At the HSE06 (partly with r²SCAN force constants) + T-matrix and Boltzmann transport level, As on Al's site in wurtzite AlN in P63mc (neutral, 1e20 defects/cm³) (remark: the same calculation in r2SCAN missed its lab check) shows an average phonon-defect scattering rate at 2 THz due to force-constant changes only of 2.1 ns⁻¹, an average phonon-defect scattering rate at 3 THz due to force-constant changes only of 19 ns⁻¹, an average phonon-defect scattering rate at 4 THz due to force-constant changes only of 140 ns⁻¹, an average phonon-defect scattering rate at 6 THz due to force-constant changes only of 120 ns⁻¹, an average phonon-defect scattering rate at 8 THz due to force-constant changes only of 98 ns⁻¹ and an average phonon-defect scattering rate at 12 THz due to force-constant changes only of 88 ns⁻¹.
At the HSE06 (partly with r²SCAN force constants) + T-matrix and Boltzmann transport level, boron-site antimony in BN in F-43m, cubic (charge +2, no free-carrier scattering, 1e20 defects/cm³) (remark: the same calculation in r2SCAN missed its lab check on dopants that give free carriers; the defect's scattering is probably a little low; from a small supercell, whose images affect the defect strongly) shows an average phonon-defect scattering rate at 3 THz due to force-constant changes only of 0.16 ns⁻¹, an average phonon-defect scattering rate at 4 THz due to force-constant changes only of 0.52 ns⁻¹, an average phonon-defect scattering rate at 6 THz due to force-constant changes only of 3.2 ns⁻¹, an average phonon-defect scattering rate at 8 THz due to force-constant changes only of 14 ns⁻¹, an average phonon-defect scattering rate at 12 THz due to force-constant changes only of 150 ns⁻¹ and an average phonon-defect scattering rate at 16 THz due to force-constant changes only of 130 ns⁻¹.
According to PBEsol (partly with r²SCAN force constants) + T-matrix and Boltzmann transport, aluminum-site magnesium in AlSb (charge -1, no free-carrier scattering, 1e20 defects/cm³) (remark: the same calculation in r2SCAN missed its lab check on dopants that give free carriers; the defect's scattering is probably a little low) has an average phonon-defect scattering rate at 0.5 THz due to force-constant changes only of 0.049 ns⁻¹, an average phonon-defect scattering rate at 1 THz due to force-constant changes only of 1.5 ns⁻¹, an average phonon-defect scattering rate at 1.5 THz due to force-constant changes only of 67 ns⁻¹, an average phonon-defect scattering rate at 2 THz due to force-constant changes only of 41 ns⁻¹ and an average phonon-defect scattering rate at 3 THz due to force-constant changes only of 10 ns⁻¹.
According to PBEsol (partly with r²SCAN force constants) + T-matrix and Boltzmann transport, Y on Ga's site in ZnInGaO4 in R3m (ordered model, neutral, 1e20 defects/cm³) (remark: the same calculation in r2SCAN missed its lab check; the real, disordered material conducts heat much less well) has an average phonon-defect scattering rate at 0.5 THz due to force-constant changes only of 0.0041 ns⁻¹, an average phonon-defect scattering rate at 1 THz due to force-constant changes only of 0.074 ns⁻¹, an average phonon-defect scattering rate at 1.5 THz due to force-constant changes only of 0.48 ns⁻¹, an average phonon-defect scattering rate at 2 THz due to force-constant changes only of 4.0 ns⁻¹, an average phonon-defect scattering rate at 3 THz due to force-constant changes only of 28 ns⁻¹ and an average phonon-defect scattering rate at 4 THz due to force-constant changes only of 40 ns⁻¹.
According to PBEsol (partly with r²SCAN force constants) + T-matrix and Boltzmann transport, silicon-site ruthenium in 4H-SiC (4H polytype, hexagonal (h) Si site, neutral, 1e20 defects/cm³) (remark: the same calculation in r2SCAN missed its lab check; from a small supercell, whose images affect the defect strongly) has an average phonon-defect scattering rate at 2 THz due to force-constant changes only of 0.078 ns⁻¹, an average phonon-defect scattering rate at 3 THz due to force-constant changes only of 0.44 ns⁻¹, an average phonon-defect scattering rate at 4 THz due to force-constant changes only of 1.7 ns⁻¹, an average phonon-defect scattering rate at 6 THz due to force-constant changes only of 37 ns⁻¹, an average phonon-defect scattering rate at 8 THz due to force-constant changes only of 110 ns⁻¹ and an average phonon-defect scattering rate at 12 THz due to force-constant changes only of 60 ns⁻¹.
At the r²SCAN + T-matrix and Boltzmann transport level, an oxygen interstitial in zincblende AlP (charge -2, no free-carrier scattering, 1e20 defects/cm³) (remark: this method missed its lab check on dopants that give free carriers; the defect's scattering is probably a little low) shows an average phonon-defect scattering rate at 1 THz due to force-constant changes only of 0.20 ns⁻¹, an average phonon-defect scattering rate at 1.5 THz due to force-constant changes only of 1.1 ns⁻¹, an average phonon-defect scattering rate at 2 THz due to force-constant changes only of 3.9 ns⁻¹, an average phonon-defect scattering rate at 3 THz due to force-constant changes only of 27 ns⁻¹, an average phonon-defect scattering rate at 4 THz due to force-constant changes only of 120 ns⁻¹ and an average phonon-defect scattering rate at 6 THz due to force-constant changes only of 110 ns⁻¹.
According to PBEsol (partly with r²SCAN force constants) + T-matrix and Boltzmann transport, a fluorine interstitial in InAs (charge -1, no free-carrier scattering, 1e20 defects/cm³) (remark: the same calculation in r2SCAN missed its lab check on dopants that give free carriers; the defect's scattering is probably a little low; the host's gap nearly or wholly closes in this functional) has an average phonon-defect scattering rate at 0.5 THz due to force-constant changes only of 0.092 ns⁻¹, an average phonon-defect scattering rate at 1 THz due to force-constant changes only of 3.9 ns⁻¹, an average phonon-defect scattering rate at 1.5 THz due to force-constant changes only of 40 ns⁻¹ and an average phonon-defect scattering rate at 2 THz due to force-constant changes only of 23 ns⁻¹.
According to HSE06 (partly with r²SCAN force constants) + T-matrix and Boltzmann transport, zinc-site sodium in ZnO (charge -1, no free-carrier scattering, 1e20 defects/cm³) (remark: the same calculation in r2SCAN missed its lab check on dopants that give free carriers; the defect's scattering is probably a little low; the longest shear waves are probably too slow) has an average phonon-defect scattering rate at 0.5 THz due to force-constant changes only of 0.025 ns⁻¹ and an average phonon-defect scattering rate at 1 THz due to force-constant changes only of 0.32 ns⁻¹.
According to PBEsol (partly with r²SCAN force constants) + T-matrix and Boltzmann transport, Na on Hf's site in monoclinic HfO2 in P21/c (charge -3, no free-carrier scattering, 1e20 defects/cm³) (remark: the same calculation in r2SCAN missed its lab check on dopants that give free carriers; the defect's scattering is probably a little low; the host's anharmonic force constants fit less well than usual) has an average phonon-defect scattering rate at 1.5 THz due to force-constant changes only of 9.8 ns⁻¹, an average phonon-defect scattering rate at 2 THz due to force-constant changes only of 67 ns⁻¹, an average phonon-defect scattering rate at 3 THz due to force-constant changes only of 120 ns⁻¹, an average phonon-defect scattering rate at 4 THz due to force-constant changes only of 87 ns⁻¹, an average phonon-defect scattering rate at 6 THz due to force-constant changes only of 110 ns⁻¹ and an average phonon-defect scattering rate at 8 THz due to force-constant changes only of 100 ns⁻¹.
According to r²SCAN + T-matrix and Boltzmann transport, oxygen-site arsenic in α-Al2O3 in R-3c, rhombohedral (charge -1, no free-carrier scattering, 1e20 defects/cm³) (remark: this method missed its lab check on dopants that give free carriers; the defect's scattering is probably a little low) has an average phonon-defect scattering rate at 2 THz due to force-constant changes only of 2.7 ns⁻¹, an average phonon-defect scattering rate at 3 THz due to force-constant changes only of 18 ns⁻¹, an average phonon-defect scattering rate at 4 THz due to force-constant changes only of 140 ns⁻¹, an average phonon-defect scattering rate at 6 THz due to force-constant changes only of 280 ns⁻¹, an average phonon-defect scattering rate at 8 THz due to force-constant changes only of 230 ns⁻¹ and an average phonon-defect scattering rate at 12 THz due to force-constant changes only of 250 ns⁻¹.
According to PBEsol (partly with r²SCAN force constants) + T-matrix and Boltzmann transport, gallium-site aluminum in beta-Ga2O3 in C2/m, monoclinic (tetrahedral Ga site, neutral, 1e20 defects/cm³) (remark: the same calculation in r2SCAN missed its lab check; the longest shear waves are probably too slow) has an average phonon-defect scattering rate at 1 THz due to force-constant changes only of 0.010 ns⁻¹.
At the r²SCAN + T-matrix and Boltzmann transport level, substitutional boron in cubic diamond (C) (charge -1, no free-carrier scattering, 1e20 defects/cm³) (remark: this method missed its lab check on dopants that give free carriers) shows an average phonon-defect scattering rate at 4 THz due to force-constant changes only of 0.0051 ns⁻¹, an average phonon-defect scattering rate at 6 THz due to force-constant changes only of 0.027 ns⁻¹, an average phonon-defect scattering rate at 8 THz due to force-constant changes only of 0.089 ns⁻¹, an average phonon-defect scattering rate at 12 THz due to force-constant changes only of 0.56 ns⁻¹, an average phonon-defect scattering rate at 16 THz due to force-constant changes only of 4.2 ns⁻¹ and an average phonon-defect scattering rate at 24 THz due to force-constant changes only of 12 ns⁻¹.